Computed values

compound & space group & system & functional & remark & result \\
\hline
AlMo3C2N2 & No. 164 & - & PBEsol & - & average DOS within approximately ±0.4 eV of the Fermi level 0.209 states/eV per atom \\
CuAu-I-type Ga2SbAs & - & - & PBEsol & doubtful & average DOS within approximately ±0.4 eV of the Fermi level 0.030 states/eV per atom \\
Hf4Zr2C3N3 & No. 8 & neutral point defect v_N (site 3 of 3), 24-atom supercell & r²SCAN & - & average DOS within approximately ±0.4 eV of the Fermi level 0.226 states/eV per atom \\
IrCoCuAl3 & No. 99 & point defect Cd_Al (next to 4 Cu and 4 Ir), sublattice concentration 1/12 & r²SCAN+rVV10 & - & average DOS within approximately ±0.4 eV of the Fermi level 0.236 states/eV per atom; electron spin polarization in an energy window around E_F 3.08 %; total spin moment per cell 2.067 Bohr magnetons; largest on-site spin moment 0.729 Bohr magnetons \\
SnGe2Sb2Te6 & No. 8 & neutral point defect v_Te (site 6 of 6), 33-atom supercell & rVV10 & - & average DOS within approximately ±0.4 eV of the Fermi level 0.337 states/eV per atom \\
Li2Mg3As2S & No. 123 & neutral point defect v_As, 32-atom supercell & r²SCAN & - & average DOS within approximately ±0.4 eV of the Fermi level 0.140 states/eV per atom \\
LiRuSn4 & No. 140 & - & PBE & - & average DOS within approximately ±0.4 eV of the Fermi level 0.359 states/eV per atom \\
Ti2NbTaAl8 & No. 8 & - & r²SCAN & - & average DOS within approximately ±0.4 eV of the Fermi level 0.396 states/eV per atom \\
NbWSe4 & No. 51 & - & GFN1-xTB (tight binding) & - & average DOS within approximately ±0.4 eV of the Fermi level 0.640 states/eV per atom \\
TiSb2 & I4/mcm & neutral H interstitial, 24-atom cell & PBEsol & - & average DOS within approximately ±0.4 eV of the Fermi level 0.429 states/eV per atom \\
Ti2TaCo9 & No. 123 & point defect Al_Co (site 4 of 4), 11.1% Al doping & SCAN & - & average DOS within approximately ±0.4 eV of the Fermi level 0.757 states/eV per atom \\
Ga13Ge2 & No. 166 & - & r²SCAN+SOC & doubtful & average DOS within approximately ±0.4 eV of the Fermi level 0.250 states/eV per atom \\
NbWS2Se2 & No. 187 & point defect Br_Se, 25% Br doping & LDA & - & average DOS within approximately ±0.4 eV of the Fermi level 0.235 states/eV per atom \\
CSi7 & P1 & neutral C-on-Si antisite (site 7 of 7), under -0.75% of biaxial strain in the (001) plane (on the ordered crystal's own axes), 32-atom cell & PBEsol & - & average DOS within approximately ±0.4 eV of the Fermi level 0.098 states/eV per atom \\
NbW3Se8 & No. 25 & - & r²SCAN+rVV10 & doubtful & average DOS within approximately ±0.4 eV of the Fermi level 0.249 states/eV per atom \\
CuAl2-type chromium diantimonide & - & neutral point defect Li_i, 24-atom supercell & AM05 & - & average DOS within approximately ±0.4 eV of the Fermi level 0.635 states/eV per atom; electron spin polarization in an energy window around E_F 20.64 %; total spin moment per cell 15.31 Bohr magnetons; largest on-site spin moment 2.700 Bohr magnetons \\